Computed values

Ag2CuAsO4 in P1, interstitial C | the study of a defect (r2SCAN, against HSE06's band edges) | energy of formation of the defect with the Fermi energy at the gap centre, in the growth limit that favours it 4.02 eV | formation energy of the interstitial with the Fermi level at midgap, referenced to the pure element 2.17 eV
B8 magnesium telluride, In replacing Mg | the study of a defect (r2SCAN+rVV10, against HSE06's band edges, with one trapped carrier's self-interaction removed) | energy of formation of the defect with the Fermi energy at the gap centre, in the growth limit that favours it 0.49 eV
MgBeSi2P4 in I-4, tetragonal, Ag replacing Mg | the study of a defect (r2SCAN, against HSE06's band edges) | energy of formation of the defect with the Fermi energy at the gap centre, in the growth limit that favours it 0.58 eV | ΔH_f of the defect at E_F = E_VBM + E_g/2 on its energetically preferred site, in its most favorable growth limit 0.58 eV
hatchite (TlAgPbAs2S5), Mg replacing As | the study of a defect (r2SCAN+rVV10, against HSE06's band edges) | energy of formation of the defect with the Fermi energy at the gap centre, in the growth limit that favours it 1.22 eV
Sc4Hf3O12 in P-1, triclinic, Bi replacing Hf | the study of a defect (r2SCAN, against HSE06's band edges) | energy of formation of the defect with the Fermi energy at the gap centre, in the growth limit that favours it 0.43 eV
Y3ScO6 in R-3, rhombohedral, antisite Sc on the Y sublattice | the study of a defect (r2SCAN, against HSE06's band edges, with one trapped carrier's self-interaction removed) | energy of formation of the defect with the Fermi energy at the gap centre, in the growth limit that favours it 0.36 eV | ΔH_f of the defect at E_F = E_VBM + E_g/2 on its energetically preferred site, in its most favorable growth limit 0.36 eV
tetragonal BaTiO3 in P4mm, Ni on Ti's site | the study of a defect (r2SCAN, against HSE06's band edges) | energy of formation of the defect with the Fermi energy at the gap centre, in the growth limit that favours it 0.09 eV | ΔH_f of the defect at E_F = E_VBM + E_g/2 on its energetically preferred site, in its most favorable growth limit 0.09 eV
MgIn2N2 in R-3m, interstitial Na | the study of a defect (r2SCAN, against HSE06's band edges) | energy of formation of the defect with the Fermi energy at the gap centre, in the growth limit that favours it 3.37 eV | formation energy of the interstitial with the Fermi level at midgap, referenced to the pure element 2.54 eV
HgCd2Se3 in Cc, monoclinic, Au replacing Hg | the study of a defect (r2SCAN+rVV10, against HSE06's band edges, with one trapped carrier's self-interaction removed) | energy of formation of the defect with the Fermi energy at the gap centre, in the growth limit that favours it 1.05 eV | ΔH_f of the defect at E_F = E_VBM + E_g/2 on its energetically preferred site, in its most favorable growth limit 1.05 eV
InGa7As8 in F-43m, interstitial Li | the study of a defect (r2SCAN, against HSE06's band edges) | energy of formation of the defect with the Fermi energy at the gap centre, in the growth limit that favours it 0.36 eV | formation energy of the interstitial with the Fermi level at midgap, referenced to the pure element -0.56 eV
AgSbSe in Pnma, orthorhombic, F at an interstitial site | the study of a defect (r2SCAN+rVV10, against HSE06's band edges) | energy of formation of the defect with the Fermi energy at the gap centre, in the growth limit that favours it 0.57 eV | formation energy of the interstitial with the Fermi level at midgap, referenced to the pure element -2.78 eV
BaTa6O16 in Amm2, orthorhombic, K replacing Ba | the study of a defect (r2SCAN, against HSE06's band edges, with one trapped carrier's self-interaction removed) | energy of formation of the defect with the Fermi energy at the gap centre, in the growth limit that favours it -0.12 eV
AgCd2AlSe4 in I-42m, tetragonal, antisite Al on the Cd sublattice | the study of a defect (r2SCAN, against HSE06's band edges) | energy of formation of the defect with the Fermi energy at the gap centre, in the growth limit that favours it 0.10 eV
PtSi64 in R-3m, rhombohedral, Fe at an interstitial site | the study of a defect (r2SCAN, against HSE06's band edges) | energy of formation of the defect with the Fermi energy at the gap centre, in the growth limit that favours it 2.07 eV | formation energy of the interstitial with the Fermi level at midgap, referenced to the pure element 1.21 eV
CuAu-type In0.5Ga0.5P, Ti replacing In | the study of a defect (r2SCAN, against HSE06's band edges) | energy of formation of the defect with the Fermi energy at the gap centre, in the growth limit that favours it 1.72 eV
LuBi3O6 in R-3, rhombohedral, Pb replacing Bi | the study of a defect (r2SCAN, against HSE06's band edges, with one trapped carrier's self-interaction removed) | energy of formation of the defect with the Fermi energy at the gap centre, in the growth limit that favours it -0.09 eV